First-principles data

crystal & system & functional & result \\
\hline
the transition state of the gas-phase abstraction Ir(cod)Cp + CH3 → Ir(cyclo[CH2CH2CHCHCH2CHCHCH])Cp + CH4 & doublet path; cod: 1,5-cyclooctadiene & ωB97X-D3(BJ) & distance between the C and H atoms of the bond being broken 1.28 Å; MBO of the breaking C–H bond 0.55; interatomic distance R(C-H) of the incipient bond 1.43 Å; Mayer bond order of the forming C-H bond 0.49 \\
product complex of the gas-phase abstraction Ru(dmbd)(CO)3 + O → Ru(CH3C(CH2)C(CH2)CH2)(CO)3 + OH & triplet; dmbd: 2,3-dimethylbutadiene & ωB97X-D3(BJ) & C–H distance (bond broken in the reaction) 3.61 Å; MBO of the C–H bond that breaks in the reaction 0.00; r(O–H) for the bond made in the reaction 0.96 Å; O-H MBO (bond formed on reaction) 0.97 \\
the transition state of the gas-phase abstraction Al(CH3CH(CH3)O)(CH3)2 + O → Al(CH3C(CH3)O)(CH3)2 + OH & triplet path & ωB97X-D3(BJ) & distance between the C and H atoms of the bond being broken 1.21 Å; MBO of the breaking C–H bond 0.67; interatomic distance R(O-H) of the incipient bond 1.45 Å; Mayer bond order of the forming O-H bond 0.25 \\
the gas-phase oxidative addition Ir(C2H4)(acac) + CH4 → IrH(C2H4)(acac)(CH3) & acac: acetylacetonate & ωB97X-D3(BJ) & r_C–H (broken bond, product geometry) 2.19 Å; MBO of the broken C–H bond in the product 0.06; r_Ir–C (new bond, product geometry) 2.06 Å; Mayer bond order (MBO) of the newly formed Ir–C bond in the product 0.99; r_Ir–H (new bond, product geometry) 1.52 Å; Mayer bond order (MBO) of the newly formed Ir–H bond in the product 0.94 \\
O + Sn(CH$_3$)$_4$ → OH + Sn(CH$_2$)(CH$_3$)$_3$ (abstraction, gas phase) & - & ωB97X-D3(BJ) & d(C-H) for the reacting bond of reactant 1 1.10 Å; first-reactant Mayer bond order for the C–H bond that undergoes reaction 0.95; Hirshfeld stockholder charge of the first reactant's tin atom 0.52 e; Hirshfeld charge of the reaction-site C atom in the first reactant -0.26 e \\
abstraction reaction OH + Cu(Me-amd) → H$_2$O + Cu(CH$_3$NC(CH$_3$)NCH$_2$) (gas phase) & Me-amd: N,N'-dimethylacetamidinate & ωB97X-D3(BJ) & d(C-H) for the reacting bond of reactant 1 1.10 Å; first-reactant Mayer bond order for the C–H bond that undergoes reaction 0.97; Hirshfeld stockholder charge of the first reactant's copper atom 0.38 e; Hirshfeld charge of the reaction-site C atom in the first reactant -0.08 e \\
the gas-phase abstraction Ta(CH3O)5 + H → Ta(CH3O)4(HCHO) + H2 & - & ωB97X-D3(BJ) & d(C-H) for the reacting bond of reactant 1 1.10 Å; first-reactant Mayer bond order for the C–H bond that undergoes reaction 0.96; Hirshfeld stockholder charge of the first reactant's tantalum atom 0.87 e; Hirshfeld charge of the reaction-site C atom in the first reactant -0.03 e \\